First-principles data

With r2SCAN+D3(BJ), we obtain for Ti3Se4Te2 [P-6m2] (at the lattice parameters of Mo3Se4Te2) a DOS near EF (about ±0.2 eV) of 0.575 states/eV per atom.
With PET-OMat-S (machine-learned potential), we obtain for AuAg2Sn4 [C2/m] (-1.5% biaxial strain in the (001) plane) a V/N of 23.9 Å3/atom.
Calculations on Mn2Fe2PtNi3 [I4mm] with DFT (r2SCAN) (remark: doubtful: it relaxed to a cell whose proportions differ from the given one's by over 8%) yield a B0 of 168 GPa.
With DFT (r2SCAN), we obtain for Cu4ZnCdO8 [F-43m] a net spin moment of 0.57 Bohr magnetons per atom.